Compound, Space group, Method, Result
monoclinic La-Ir-Ga compound La6Ir3Ga, "P2_1/m, monoclinic", r2SCAN meta-GGA, maximum ρλ over the transport axes 65.9 ×10⁻¹⁶ Ω m²
monoclinic Ni-Ru compound NiRu2, "C2/c, monoclinic", r2SCAN meta-GGA, maximum ρλ over the transport axes 10.4 ×10⁻¹⁶ Ω m²; spin polarisation of the current 4 %
tetragonal Y-Cu-Ag-Ga compound Y2Cu3AgGa4, "P-4m2, tetragonal", r2SCAN meta-GGA, zz component of the Y electric-field-gradient tensor in its principal axis system 3.32 ×10²¹ V/m²; Y quadrupolar asymmetry parameter η_Q 0.03; zz component of the Ag electric-field-gradient tensor in its principal axis system -2.05 ×10²¹ V/m²; Ag quadrupolar asymmetry parameter η_Q 0.00
trigonal Hf-Pd-Cu-Al compound Hf2Pd3CuAl2, "P3m1, trigonal", r2SCAN meta-GGA, zz component of the Cu electric-field-gradient tensor in its principal axis system -1.47 ×10²¹ V/m²; Cu quadrupolar asymmetry parameter η_Q 0.00; magnitude of the Cu quadrupole coupling constant 7.82 MHz; Cu NQR frequency ν_NQR (highest line) 3.91 MHz
monoclinic La-Sc-In compound La2ScIn2, "C2/m, monoclinic", r2SCAN meta-GGA, bulk modulus B_0 49 GPa
orthorhombic yttrium silicide (YSi), "Cmcm, orthorhombic", r2SCAN meta-GGA, maximum ρλ over the transport axes 31.2 ×10⁻¹⁶ Ω m²
monoclinic InTa(PO4)2(SO4), "Cc, monoclinic", r2SCAN meta-GGA, m_e* (2° from [001]) 2.2 m_e; conduction-band effective mass along b 4.0 m_e; electron eff. mass (2° off the (100) normal) 49 m_e
monoclinic strontium vanadium fluoride (Sr2VF7), "P2_1/c, monoclinic", r2SCAN+U, energy above hull (E_hull) 0.0 meV/atom; density 4.51 g/cc